{"compound": "intermetallic ScTiNb", "space_group": "P4/nmm, #129", "method": "r2SCAN+SOC", "orbital moments (spins along c, Ti) [μB]": -0.026, "orbital moments (spins along [1 −1 0], Ti) [μB]": -0.023}
{"compound": "rubidium iron fluoride (RbFeF₄)", "space_group": "Pbcm, #57", "method": "r2SCAN+SOC", "orbital moments (spins along a, Fe) [μB]": 0.011, "orbital moments (spins along c, Fe) [μB]": 0.013}
{"compound": "HfTa4Fe5", "space_group": "P4/mmm", "method": "r2SCAN+SOC", "orbital moments (spins along c, Hf) [μB]": -0.035, "orbital moments (spins along a, Hf) [μB]": -0.028}
{"compound": "intermetallic NiPd₈Ag₂", "space_group": "C2/m, #12", "method": "r2SCAN+SOC", "orbital moments (spins along [0.26 0 1], Ni) [μB]": 0.080, "orbital moments (spins along [1 0 −0.85], Ni) [μB]": 0.079}
{"compound": "thallium chromium bromide (TlCrBr₄)", "space_group": "C2/c, #15", "method": "r2SCAN+SOC", "orbital moments (spins along [0.74 0 1], Cr) [μB]": 0.019}
{"compound": "iron cobalt rhodium nitride (FeCo₂RhN)", "space_group": "P4/mmm, #123", "method": "r2SCAN+SOC", "orbital moments (spins along c, Fe) [μB]": 0.061, "orbital moments (spins along c, Co) [μB]": 0.057, "orbital moments (spins along c, Rh) [μB]": 0.098, "orbital moments (spins along a, Fe) [μB]": 0.042}
{"compound": "silver chromium zirconium sulfide (AgCrZrS₄)", "space_group": "P2/m, #10", "method": "r2SCAN+SOC", "orbital moments (spins along [−0.03 0 1], Cr) [μB]": -0.018, "orbital moments (spins along b, Cr) [μB]": -0.019}
{"compound": "potassium iron chloride (K₃Fe₂Cl₉)", "space_group": "P3̄m1, #164", "method": "r2SCAN+SOC", "orbital moments (spins along c, Fe) [μB]": 0.031, "orbital moments (spins along a, Fe) [μB]": 0.029}
{"compound": "intermetallic Fe₆CoRh", "space_group": "P4/mmm, #123", "method": "r2SCAN+SOC", "orbital moments (spins along c, Rh) [μB]": 0.058, "orbital moments (spins along a, Rh) [μB]": 0.057}
{"compound": "intermetallic CrFeRuAl", "space_group": "Imm2, #44", "method": "r2SCAN+SOC", "orbital moments (spins along c, Ru) [μB]": -0.002, "orbital moments (spins along c, Al) [μB]": -0.001}
{"compound": "yttrium iron arsenide (YFe₂As₂)", "space_group": "I4/mmm, #139", "method": "r2SCAN+SOC", "orbital moments (spins along [110], Fe) [μB]": 0.075, "orbital moments (spins along [1 −1 0], Fe) [μB]": 0.071}
{"compound": "intermetallic Ti₆Co₅Ir", "space_group": "Immm, #71", "method": "r2SCAN+SOC", "orbital moments (spins along c, Ir) [μB]": 0.022, "orbital moments (spins along a, Ir) [μB]": 0.022}